We ran B2GP-PLYP-D3(BJ)//ωB97X-D3(BJ) on the electron-induced dipolar dissociation of gaseous NiClBr into Br⁻ and NiCl⁺ (remark: not checked against measurements) and found that its thermodynamic threshold (T = 0 K) is 9.20 eV. When the gas-phase dissociative electron attachment e⁻ + Hf(EtCp) → Hf + EtCp⁻ is calculated with PBE0-D3(BJ)//ωB97X-D3(BJ) (remark: not checked against measurements; an atom's spin-orbit lowering may be too small), the thermodynamic threshold (T = 0 K) is 2.61 eV. When the Br-loss channel forming ZrBr3⁻ in DEA to gaseous ZrBr4 is calculated with B2GP-PLYP-D3(BJ)//ωB97X-D3(BJ) (remark: not checked against measurements; a ground state's spin is unsure), the thermodynamic threshold (T = 0 K) is 2.92 eV. When the gas-phase dissociative electron attachment e⁻ + SbOBr2 → SbBr2⁻ + O is calculated with r2SCAN-D4//ωB97X-D3(BJ) (remark: not checked against measurements; a ground state's spin is unsure), the thermodynamic threshold (T = 0 K) is 1.12 eV. When the gas-phase dissociative ionization e⁻ + RuF3(OH) → RuF3⁺ + OH + 2 e⁻ is calculated with PBE0-D3(BJ)//ωB97X-D3(BJ) (remark: not checked against measurements; a ground state's spin is unsure), the thermodynamic threshold (T = 0 K) is 13.33 eV. When the gas-phase dissociative ionization e⁻ + Si(NMe2)2(OiPr) → Si(NMe2)2 + OiPr⁺ (rearranged) + 2 e⁻ is calculated with r2SCAN-D4//ωB97X-D3(BJ) (remark: not checked against measurements), the thermodynamic threshold (T = 0 K) is 8.73 eV. We ran r2SCAN-D4//ωB97X-D3(BJ) on the gas-phase ion-pair formation e⁻ + Hf(NMe2)3(OMe) → Hf(NMe2)3⁺ + OCH3⁻ + e⁻ (remark: not checked against measurements) and found that its thermodynamic threshold (T = 0 K) is 8.89 eV. When the gas-phase dissociative electron attachment e⁻ + AlH2(OSiMe3) → AlH(OSiMe3) + H⁻ is calculated with ωB97M-V//ωB97X-D3(BJ) (remark: not checked against measurements), the thermodynamic threshold (T = 0 K) is 2.88 eV. When the gas-phase dissociative electron attachment e⁻ + RuMeF3 → RuMeF2 + F⁻ is calculated with r2SCAN-D4//ωB97X-D3(BJ) (remark: not checked against measurements; a ground state's spin is unsure), the thermodynamic threshold (T = 0 K) is 0.27 eV. We ran B2GP-PLYP-D3(BJ)//ωB97X-D3(BJ) on the gas-phase dissociative electron attachment e⁻ + Ir(PF3)3 → Ir(PF3)2 + PF3⁻ (remark: not checked against measurements) and found that its thermodynamic threshold (T = 0 K) is 2.33 eV. We ran CCSD(T)//ωB97X-D3(BJ) on the gas-phase ion-pair formation e⁻ + Si(NMe2)(OMe)2 → Si(NMe2)(OMe)⁺ + OCH3⁻ + e⁻ (remark: not checked against measurements) and found that its thermodynamic threshold (T = 0 K) is 9.32 eV. We ran B2GP-PLYP-D3(BJ)//ωB97X-D3(BJ) on the SnH(NH3) + H⁻ channel of DEA to gaseous SnH2(NH3) (remark: not checked against measurements) and found that its thermodynamic threshold (T = 0 K) is 2.16 eV.